GFN1-xTB (tight binding) predicts that TiGe3C4 [R3m] has an orientationally averaged effective hole mass (harmonic average) of 0.767 m_e, a polycrystalline shear modulus in the Voigt-Reuss-Hill approximation of 80.72 GPa, a Young's modulus E in the Hill approximation of 206.9 GPa, a stiffness matrix element C11 of 297.8 GPa and a stiffness matrix element C12 of 103.6 GPa.
BLYP gives InGaAlN3 [P3m1] (remark: doubtful) an orientationally averaged effective hole mass (harmonic average) of 0.428 m_e.
vdW-DF gives K$_{2}$NaI$_{3}$ [Immm] an orientationally averaged effective hole mass (harmonic average) of 1.098 m_e, a polycrystalline shear modulus in the Voigt-Reuss-Hill approximation of 7.78 GPa, a Young's modulus E in the Hill approximation of 20.01 GPa, an isotropic Poisson ratio (VRH) of 0.286, a longitudinal sound velocity v$_{l}$ (polycrystalline) of 2.874 km/s and a shear sound speed (polycrystalline) of 1.573 km/s.
GGA-PBEsol gives RbCsI2S6 [Pm] (remark: doubtful: the gap is so narrow that the bands may be inverted) an orientationally averaged effective hole mass (harmonic average) of 0.511 m_e.
mBEEF gives HfSn2SSe5 [P3m1] an orientationally averaged effective hole mass (harmonic average) of 0.318 m_e.
GGA-PBEsol predicts that Cs$_{3}$TaS$_{2}$Se$_{2}$ [Fmm2] (remark: doubtful) has an orientationally averaged effective hole mass (harmonic average) of 2.215 m_e.
SCAN+rVV10 predicts that Sr$_{2}$RuInO$_{6}$ [Fm$\bar{3}$m] (remark: not the ground state) has an orientationally averaged effective hole mass (harmonic average) of 1.803 m_e and a maximum local spin moment of 2.019 μ_B.
r2SCAN+rVV10 gives MgGaAlSe$_{2}$Te$_{2}$ [C2] (remark: doubtful) an orientationally averaged effective hole mass (harmonic average) of 0.400 m_e.
PBEsol+D3 gives Cd$_{2}$MgS$_{2}$Te [P3m1] (remark: doubtful: the gap is so narrow that the bands may be inverted) an orientationally averaged effective hole mass (harmonic average) of 0.210 m_e.
GGA-PBEsol predicts that SrPtAs2O8 [C2/m] has an orientationally averaged effective hole mass (harmonic average) of 2.481 m_e, a polycrystalline shear modulus in the Voigt-Reuss-Hill approximation of 33.10 GPa, a Young's modulus E in the Hill approximation of 84.65 GPa, an isotropic Poisson ratio (VRH) of 0.279 and a longitudinal sound velocity v$_{l}$ (polycrystalline) of 4.352 km/s.
r2SCAN meta-GGA gives Pb5ZnSe2Te4 [P3m1] an orientationally averaged effective hole mass (harmonic average) of 0.699 m_e.
r2SCAN meta-GGA gives Al$_{7}$P$_{3}$As$_{4}$ [R3m] an orientationally averaged effective hole mass (harmonic average) of 0.394 m_e.